Crystal; Symmetry; Case; Method; Remark; Result
AgIr2Rh3; P3m1; -; SCAN+rVV10; -; volume 14.0 Å³ per atom
AlW5; C2/m; -; HSE06; -; elastic Debye temperature θD 382.3 K
CoNiRu4Ta2; P4/mmm; [001] axis strained by -3%, remaining dimensions unchanged; r²SCAN+rVV10; -; calculated energy gap 0.00 eV
AgV3; Pm-3m; -; LDA; -; calculated energy gap 0.00 eV
β′-RuTa; -; uniaxial strain ε = +1.5% along [001]; WC; -; "optical reflectivity at a wavelength of 589 nm 54.08 %; n at 589 nm 4.426; imaginary refractive index (589 nm) 3.018; n at 193 nm 1.192; imaginary refractive index (193 nm) 3.131"
ZrW2; P63/mmc; -; r²SCAN+SOC; -; N(E) within ~0.4 eV of EF 0.559 states/eV per atom
corundum-type Mg4O9Ta2; -; ε_biax = +1.5% in the (0001) plane, all other strains zero; r²SCAN; doubtful; hole conductivity effective mass (directional harmonic mean) 2.850 mₑ
In4Ni3PdSr4; Pm; (010) plane strained biaxially by +2%; r²SCAN; -; volume 24.1 Å³ per atom
AlRu3SnY; P6/mmm; -; MS2; -; N(E) within ~0.4 eV of EF 1.039 states/eV per atom
BaLiTe3Y; P21/m; -; B1WC; -; calculated energy gap 1.65 eV
LaCu2Ga; P63/mmc; -; r²SCAN; -; volume 19.5 Å³ per atom
O4Pb3; Pbam; under an applied pressure of 9 GPa; r²SCAN; -; electron effective mass m* 0.52 mₑ
C7H3F2As; P21/m; at 2 GPa; r²SCAN+rVV10; -; hole conductivity effective mass (directional harmonic mean) 2.217 mₑ
Cl6LiOs; R-3m; under an applied pressure of 1 GPa; PBEsol; doubtful: the cells may be in different spin or electronic states, so their differences needn't come from the stated change; magnetization M 0.37 μB/atom
V3In; P4/mmm; on the lattice of Nb3In; PBEsol; -; "C13 24.87 GPa; C33 83.19 GPa; C44 30.62 GPa; Poisson's ratio (Voigt–Reuss–Hill average) 0.173; isotropic aggregate VP 3.696 km/s; speed of sound (shear waves, polycrystal) 2.325 km/s"
Fe7Al; I4/mmm; +2.4% biaxial strain in the (001) plane; LDA; -; volume 10.8 Å³ per atom
BiPt8Sc2; P4/mmm; -; TPSS; -; N(E) within ~0.4 eV of EF 0.448 states/eV per atom
NbSe5Te3W3; P3m1; [0001] axis strained by +3%, remaining dimensions unchanged; r²SCAN+rVV10; -; calculated energy gap 0.00 eV
BInIr2; Cmcm; -; r²SCAN; -; distance from In to its farthest first-shell neighbor 2.936 Å
stannite Cu2GeSe4Zn; I-42m; (110) plane strained biaxially by +1.5%; PET-OMat-S (machine-learned potential); -; "strain energy 3.566 meV/atom; average of the two in-plane principal stresses (tension taken as positive) 1.661 GPa"
Rb2ZnHgF6; Fm-3m; -; LDA; -; electron effective mass m* 0.41 mₑ
Hg3S5Zn2; Cm; -; HSE06; -; volume 23.4 Å³ per atom
KVN2; Fd-3m; -; PBEsol; -; bulk modulus B0 110 GPa
Al3Co3TaW; Pmm2; -; PBEsol+DMFT; -; "largest long-lived d-shell local moment in the paramagnetic state 0.485 μ_B; maximum equal-time d-shell moment 1.528 μ_B; quasiparticle mass enhancement factor m*/mb 1.449"